Simulation summary

[HSE06-D3(BJ)//r2SCAN+rVV10 with a CCSD(T) cluster correction] hydrogen-terminated silicon (110) with one Si-H bond per top-layer atom, etch step (*Si)(*SiH)2SiH + HBr(g) → (*Si)(*SiH)2SiBr + H2(g) (HBr replacing H), 1.25 nm² cell (remark: not checked against measurements): adsorption energy before reaction (negative if bound) = -0.13 eV, reaction energy (from the separated reactants to the separated products) = -0.88 eV, reaction energy (from the separated reactants to the adsorbed products, before desorption) = -0.15 eV